Crystal & System & Theory & Remark & Harmonic wavenumber [cm-1] \\
\hline
α-cristobalite SiO2(101) with 4.9 single silanols per nm² & band of the bend of OH bonded to Si (mixed with the Si-O stretch of OH bonded to Si; one mode per cell) at the reacting site after the step O-HfCl3* + H2S → O-HfCl2(SH)* + HCl (earlier: HfCl4 binds at O-H and loses Cl as HCl), 1.6 nm² cell & DFT-PBEsol & such values missed their lab check in r2SCAN+rVV10; the product may have lower forms & 1016 \\